Task: estimate the LDA result for the (100) surface of orthorhombic yttrium scandium antimonide YScSb2 [Pmmn] (film thickness 8.4 Å).
Answer: electronic DOS in a window of about ±0.2 eV centered on the Fermi energy 0.295 states/eV per atom

Q: What does LDA give for a slab model of the (10-10) surface of La-Pd-Al compound La2Pd6Al (~10 Å thick, indexed on the ordered crystal's axes)?
A: The electronic DOS in a window of about ±0.2 eV centered on the Fermi energy is 0.437 states/eV per atom.

Task: estimate the HSEsol result for the (010) surface of orthorhombic titanium nickel phosphide Ti4Ni2P3 [Amm2] (film thickness 21.4 Å).
Answer: electronic DOS in a window of about ±0.2 eV centered on the Fermi energy 0.383 states/eV per atom

Task: estimate the MGGAC result for a nanosheet of rhombohedral silver chromium bromide Ag2CrBr6 [R-3] (1-layer slab).
Answer: electronic DOS in a window of about ±0.2 eV centered on the Fermi energy 0.723 states/eV per atom, spin polarisation of the electronic states near the Fermi level 70.82 % and largest local spin magnetic moment μ_spin 3.026 μB

Task: estimate the PBEsol result for a slab model of the (110) surface of Zr-Ag compound Zr3Ag5 (thickness of about 7 Å, with substitution of the outermost Ag by Mg).
Answer: electronic DOS in a window of about ±0.2 eV centered on the Fermi energy 0.890 states/eV per atom

Task: estimate the r2SCAN result for the (100) surface of tetragonal magnesium nickel phosphide MgNi2P2 [I4/mmm] (film thickness 5.7 Å).
Answer: electronic DOS in a window of about ±0.2 eV centered on the Fermi energy 0.423 states/eV per atom

Q: What does PBEsol give for the (11-20) surface of trigonal Rh-Cu-Al compound RhCu3Al6 [P3m1] (film thickness 8.3 Å) (remark: doubtful)?
A: The electronic DOS in a window of about ±0.2 eV centered on the Fermi energy is 0.303 states/eV per atom.

Q: What does PBEsol give for a slab model of the (111) surface of Ta-Rh compound TaRh3 (thickness of about 11 Å, with substitution of the outermost Rh by Co)?
A: The electronic DOS in a window of about ±0.2 eV centered on the Fermi energy is 1.036 states/eV per atom, the spin polarisation of the electronic states near the Fermi level is -37.66 % and the largest local spin magnetic moment μ_spin is 1.252 μB.